{"formula": "hexagonal GST-147", "xc": "vdW-DF-cx", "total magnetic moment per atom [μB per atom]": 0.0}